Within RPBE//rev-vdW-DF2, CF3C(O)CC(CF3)O adsorbed on Rh(100) (remark: the same calculation in rev-vdW-DF2 missed its lab check) is found to have a formation energy relative to H2O(g), CH4(g), HF(g) and H2(g) of 11.52 eV.
SiHCl2 adsorbed on Si-terminated PtSi(011) (axes b < a < c) precovered with 3.8 CH3 per nm² (surface cell area 1.58 nm²) was studied in RPBE//rev-vdW-DF2 (remark: the same calculation in rev-vdW-DF2 missed its lab check on clean surfaces), where its formation energy taking HCl(g), SiH4(g) and H2(g) as reference states equals -1.78 eV and its shift in adsorption energy vs. the clean surface (positive if weaker) equals 0.14 eV.
CH3CHI adsorbed at Ru(0001) with 1.9 nm⁻² of pre-adsorbed chd (1.59 nm² cell, chd: 1,3-cyclohexadiene) was studied in optB88-vdW//rev-vdW-DF2 (remark: the same calculation in rev-vdW-DF2 missed its lab check on clean surfaces; an adsorbed state may be short-lived), where its formation energy taking CH4(g), HI(g) and H2(g) as reference states equals 1.95 eV.
Within HISS, near-interface O vacancy in HfSiO4/Si(001) (1.2 Å into the amorphous HfSiO4 from interface 2, the lower (001) face of Si against HfSiO4, at a site bonded to 1 Hf + 1 Si, Fermi level at the VBM of Si, against O2 molecules) (remark: one site in one model; not checked against measurements) is found to have a ΔEf, charge state +1 of 6.24 eV and a ΔEf, charge state 0 of 6.14 eV.
OH on Mo(321) with 6.3 preadsorbed Br atoms per nm² (surface cell area 1.11 nm²) was studied in r2SCAN+rVV10//rev-vdW-DF2 (remark: the same calculation in rev-vdW-DF2 missed its lab check on clean surfaces), where its energy of formation from H2O(g) and H2(g) equals -1.50 eV and its shift in adsorption energy vs. the clean surface (positive if weaker) equals 0.49 eV.
Within RPBE//rev-vdW-DF2, SiH3SiH2 adsorbed on Si-terminated C54-TiSi2(111) precovered with 5.9 I per nm² (1.36 nm² cell) (remark: the same calculation in rev-vdW-DF2 missed its lab check on clean surfaces; the layer rearranges into a higher form than its reference, and a lower one may exist; the layer has a lower arrangement that the search missed) is found to have an energy of formation from SiH4(g) and H2(g) of 0.84 eV and a shift in adsorption energy vs. the clean surface (positive if weaker) of 0.72 eV.
Cu(P(CH3)3)Cp adsorbed on Al-terminated θ-CuAl2(001) precovered with 21.9 Cu per nm² (1.83 nm² cell) was studied in RPBE//rev-vdW-DF2 (remark: the same calculation in rev-vdW-DF2 missed its lab check on clean surfaces; the layer has a lower arrangement that the search missed; the layer is metastable), where its formation energy (against Cu(P(CH3)3)Cp(g)) equals -0.81 eV and its shift in adsorption energy vs. the clean surface (positive if weaker) equals -0.34 eV.
Cl_i in a-In-Ga-Zn-O (In:Ga:Zn = 1:4:1) (site-averaged, Fermi level at the conduction band minimum (n-type limit), ½Cl2 reference) was studied in HISS (remark: a learned potential made the glass; not checked against measurements), where its ΔEf (charge -1) equals -1.54 eV.
Within HSE06 hybrid DFT, an O vacancy near the interface of Al2O3 on In-terminated InP(001) (0.1 Å into the amorphous Al2O3 from interface 1, the upper cation-terminated (001) face of InP against Al2O3, at a site bonded to 1 Al + 2 In, Fermi level at the VBM of InP, against O2 molecules) (remark: one site in one model; includes a wider rearrangement of the stack; not checked against measurements) is found to have a ΔEf, charge state 0 of 4.31 eV and a ΔEf, charge state -2 of 8.26 eV.
Within r2SCAN meta-GGA, nitrogen vacancy (V_N) in the vicinity of the SiO2/GaN(1-100) interface (0.5 Å into the GaN from interface 1, at a site bonded to 3 Ga + 1 Si, Fermi level at the VBM of GaN, against N2 molecules) (remark: one site in one model; includes a wider rearrangement of the stack; the carrier is trapped on other atoms nearby; not checked against measurements) is found to have a ΔEf, charge state 0 of 3.94 eV.
Within RPBE//rev-vdW-DF2, Ru(Me-amd)2(CO) adsorbed on Al/Ru-terminated RuAl(110) (Me-amd: N,N'-dimethylacetamidinate) (remark: the same calculation in rev-vdW-DF2 missed its lab check) is found to have a formation energy E_f with respect to solid ruthenium and gaseous CH4, NH3, H2O and H2 of 12.96 eV.
a near-interface O vacancy in a-SiO2/β-Ga2O3(010) (0.4 Å into the amorphous SiO2 from interface 1, at a site bonded to 2 Ga + 1 Si, Fermi level at the VBM of β-Ga2O3, against O2 molecules) was studied in HSE06 hybrid DFT (remark: one site in one model; not checked against measurements), where its ΔEf, charge state 0 equals 4.48 eV.
Within HISS, the oxygen interstitial (O_i) in the vicinity of the monolayer MoS2/a-SiO2 interface (7.8 Å into the amorphous SiO2 from interface 2, bonded to 1 O + 1 Si at charge 0, bonded to 2 Si at charge -2, Fermi level at the VBM of monolayer MoS2, against O2 molecules) (remark: one site in one model; not checked against measurements) is found to have a ΔEf, charge state 0 of 1.52 eV, a ΔEf, charge state -1 of 3.04 eV and a ΔEf, charge state -2 of 3.84 eV.
one N atom replacing one O atom in amorphous Ga-Zn oxide (Ga:Zn atomic ratio 5:1) (mean over sites, EF = Ec, versus ½N2 and ½O2) was studied in DD-PBE0 (remark: a learned potential made the glass; not checked against measurements, and a related check on crystals missed), where its ΔEf (charge +1) equals 6.85 eV and its ΔEf (charge -1) equals 2.60 eV.
Within r2SCAN+rVV10//rev-vdW-DF2, CH2CH2OH adsorbed on the MeCp-precovered Ir(111) surface (1.9 MeCp/nm²) (surface cell area 1.61 nm²) (remark: the same calculation in rev-vdW-DF2 missed its lab check on clean surfaces) is found to have a formation energy taking CH4(g), H2O(g) and H2(g) as reference states of 1.35 eV.
Within rev-vdW-DF2, NiCl adsorbed on Ni-terminated δ-Ni2Si(100) (axes b < a < c) precovered with 11.5 H per nm² (1.05 nm² cell) (remark: this method missed its lab check on clean surfaces) is found to have an E_form (ref. Ni(s), HCl(g), H2(g)) of -1.10 eV and a shift in adsorption energy vs. the clean surface (positive if weaker) of 0.25 eV.